When the reaction Al-O + NH3 → Al-NH2 + H-O of one molecule with one Al-O bond in glassy LaAlO3 (at one 1.81 Å bond picked as typical, with the attacked Al bonded to 4 O, and the leaving O to 2 Al and 2 La at angles of 94°, 97° and 158° to the bond, before the molecule comes) is calculated with r²SCAN+rVV10 (remark: a learned potential made the glass), the Bader effective charge of the Al being attacked is 2.46 e and the net Bader charge on the departing O is -1.62 e.
We ran r²SCAN+rVV10 on the reaction Al-N + H2 → Al-H + H-N of one molecule with one Al-N bond in glassy Al3O3N (at one 1.97 Å bond picked as typical, with the attacked Al bonded to 3 O and 2 N, and the leaving N to 4 Al at angles of 88°, 98° and 124° to the bond, before the molecule comes) (remark: a learned potential made the glass) and found that its Bader effective charge of the Al being attacked is 2.47 e and its net Bader charge on the departing N is -2.37 e.